Calculated properties

We ran DFT (r2SCAN) on Th2CuSi3 in P-6m2 and found that its electric field gradient (EFG) Vzz at thorium nuclei is -2.09 ×10²¹ V/m², its EFG asymmetry parameter η at the Th site is 0.00, its Th quadrupolar coupling magnitude is 157 MHz, its Th NQR frequency ν_NQR (highest line) is 47.2 MHz, its electric field gradient (EFG) Vzz at copper nuclei is 4.34 ×10²¹ V/m² and its EFG asymmetry parameter η at the Cu site is 0.00.
We ran DFT (r2SCAN) on hexagonal CaAu2Ga in P63/mmc and found that its electric field gradient (EFG) Vzz at calcium nuclei is -0.85 ×10²¹ V/m², its EFG asymmetry parameter η at the Ca site is 0.00, its Ca quadrupolar coupling magnitude is 0.837 MHz, its Ca NQR frequency ν_NQR (highest line) is 0.179 MHz, its electric field gradient (EFG) Vzz at gallium nuclei is 9.63 ×10²¹ V/m² and its EFG asymmetry parameter η at the Ga site is 0.00.
When tetragonal K2Pa2O5F2 in I4/mmm is calculated with DFT (r2SCAN), the electric field gradient (EFG) Vzz at fluorine nuclei is 2.41 ×10²¹ V/m² and the EFG asymmetry parameter η at the F site is 0.00.
When U3Cu3Sn4 in I-43d is calculated with DFT (r2SCAN), the electric field gradient (EFG) Vzz at copper nuclei is -0.69 ×10²¹ V/m², the EFG asymmetry parameter η at the Cu site is 0.52, the Cu quadrupolar coupling magnitude is 3.65 MHz, the Cu NQR frequency ν_NQR (highest line) is 1.91 MHz, the electric field gradient (EFG) Vzz at tin nuclei is 2.94 ×10²¹ V/m² and the EFG asymmetry parameter η at the Sn site is 0.59.
When rhombohedral Nb2V3W in R-3m is calculated with DFT (r2SCAN), the electric field gradient (EFG) Vzz at niobium nuclei is 0.35 ×10²¹ V/m², the EFG asymmetry parameter η at the Nb site is 0.00, the Nb quadrupolar coupling magnitude is 2.73 MHz, the Nb NQR frequency ν_NQR (highest line) is 0.455 MHz, the electric field gradient (EFG) Vzz at vanadium nuclei is 1.05 ×10²¹ V/m² and the EFG asymmetry parameter η at the V site is 0.66.
When monoclinic MgVF5 in P21/c is calculated with r2SCAN+U, the electric field gradient (EFG) Vzz at magnesium nuclei is 1.67 ×10²¹ V/m², the EFG asymmetry parameter η at the Mg site is 0.98, the Mg quadrupolar coupling magnitude is 8.03 MHz, the Mg NQR frequency ν_NQR (highest line) is 2.13 MHz, the electric field gradient (EFG) Vzz at vanadium nuclei is -6.52 ×10²¹ V/m² and the EFG asymmetry parameter η at the V site is 0.23.
We ran DFT (r2SCAN) on tetragonal La2HfN2Te2 in I4/mmm and found that its electric field gradient (EFG) Vzz at tellurium nuclei is 9.80 ×10²¹ V/m² and its EFG asymmetry parameter η at the Te site is 0.00.
We ran DFT (r2SCAN) on monoclinic RbBiClF3 in C2/m and found that its electric field gradient (EFG) Vzz at rubidium nuclei is 2.29 ×10²¹ V/m², its EFG asymmetry parameter η at the Rb site is 0.39, its Rb quadrupolar coupling magnitude is 7.39 MHz, its Rb NQR frequency ν_NQR (highest line) is 3.79 MHz, its electric field gradient (EFG) Vzz at bismuth nuclei is -32.8 ×10²¹ V/m² and its EFG asymmetry parameter η at the Bi site is 0.95.
When RbBS2 in R-3c is calculated with r2SCAN+rVV10, the electric field gradient (EFG) Vzz at rubidium nuclei is -0.66 ×10²¹ V/m², the EFG asymmetry parameter η at the Rb site is 0.67, the Rb quadrupolar coupling magnitude is 2.14 MHz, the Rb NQR frequency ν_NQR (highest line) is 1.15 MHz, the electric field gradient (EFG) Vzz at boron nuclei is 2.35 ×10²¹ V/m² and the EFG asymmetry parameter η at the B site is 0.40.
When Ag3Zn4 in P63/m is calculated with DFT (r2SCAN), the electric field gradient (EFG) Vzz at silver nuclei is -1.31 ×10²¹ V/m² and the EFG asymmetry parameter η at the Ag site is 0.81.
When monoclinic SrTeSe2 in Pm is calculated with r2SCAN+rVV10, the electric field gradient (EFG) Vzz at strontium nuclei is -0.92 ×10²¹ V/m², the EFG asymmetry parameter η at the Sr site is 0.43, the Sr quadrupolar coupling magnitude is 6.75 MHz, the Sr NQR frequency ν_NQR (highest line) is 1.11 MHz, the electric field gradient (EFG) Vzz at tellurium nuclei is -69.4 ×10²¹ V/m² and the EFG asymmetry parameter η at the Te site is 0.31.
When Mo2CuGa5 in Cmmm is calculated with DFT (r2SCAN), the electric field gradient (EFG) Vzz at copper nuclei is 0.81 ×10²¹ V/m², the EFG asymmetry parameter η at the Cu site is 0.11, the Cu quadrupolar coupling magnitude is 4.31 MHz and the Cu NQR frequency ν_NQR (highest line) is 2.16 MHz.
We ran r2SCAN+rVV10 on monoclinic CsAcSnSe3 in P21/m and found that its electric field gradient (EFG) Vzz at cesium nuclei is -5.07 ×10²¹ V/m², its EFG asymmetry parameter η at the Cs site is 0.31, its Cs quadrupolar coupling magnitude is 0.420 MHz, its Cs NQR frequency ν_NQR (highest line) is 0.089 MHz, its electric field gradient (EFG) Vzz at actinium nuclei is 12.4 ×10²¹ V/m² and its EFG asymmetry parameter η at the Ac site is 0.74.
When monoclinic C3H8ClNO2 in P21/c is calculated with r2SCAN+rVV10, the electric field gradient (EFG) Vzz at nitrogen nuclei is 2.73 ×10²¹ V/m², the EFG asymmetry parameter η at the N site is 0.31, the N quadrupolar coupling magnitude is 1.35 MHz, the N NQR frequency ν_NQR (highest line) is 1.12 MHz, the electric field gradient (EFG) Vzz at chlorine nuclei is 2.51 ×10²¹ V/m² and the EFG asymmetry parameter η at the Cl site is 0.80.
We ran r2SCAN+rVV10 on monoclinic RuIrBi6 in C2/m and found that its electric field gradient (EFG) Vzz at ruthenium nuclei is 2.59 ×10²¹ V/m², its EFG asymmetry parameter η at the Ru site is 0.28, its Ru quadrupolar coupling magnitude is 28.8 MHz and its Ru NQR frequency ν_NQR (highest line) is 8.50 MHz.
We ran r2SCAN+U on monoclinic SrCuRuO5 in C2/c and found that its electric field gradient (EFG) Vzz at strontium nuclei is 9.20 ×10²¹ V/m², its EFG asymmetry parameter η at the Sr site is 0.12, its Sr quadrupolar coupling magnitude is 67.8 MHz, its Sr NQR frequency ν_NQR (highest line) is 11.3 MHz, its electric field gradient (EFG) Vzz at copper nuclei is -13.2 ×10²¹ V/m² and its EFG asymmetry parameter η at the Cu site is 0.03.